DFT results

Compound  Symmetry  Case  Functional  Remark  Result  observed
SnS:Na,Sb ([Na] = 10^20.1 cm⁻³, [Sb] = 10^19.8 cm⁻³) grown at 375 °C with anion share 1  -  -  VASP (PBEsol with hybrid band edges)  -  log10 of the holes per cm³ 19.80; acceptor level 0.00140 eV; log10 of the solubility per cm³ 20.12; supersaturation -0.00792 eV  -
CsRu2P2  I4/mmm  -  r2SCAN+rVV10  -  formation energy -0.7 eV per atom  -
ilmenite-type cadmium metagermanate  -  -  DD-r2SCANH with spin-orbit coupling  -  calculated band gap 4.4 eV  -
Cs2SrH4  I4/mmm, No. 139  -  r²SCAN  -  volume 26 Å³ per atom  -
AgCuS  Cmcm  (130) surface  r²SCAN  on (130), nearest to Ag and S  barrier to splitting gaseous H2 in r2SCAN 1.40 eV; transition-state energy for splitting H2 in r2SCAN 1.40 eV  -
BeGa5Te6  Cm, No. 8  -  r²SCAN  -  volume 30 Å³ per atom  -
tetragonal WSi2  I4/mmm  -  LDA  -  density 10.11 g/cm³; states at Fermi level 0.07 per eV per atom  density 9.86 g/cm³
ThCr4Al8  I4/mmm, No. 139  -  LDA  -  density 5.63 g/cm³; states at Fermi level 0.90 per eV per atom  -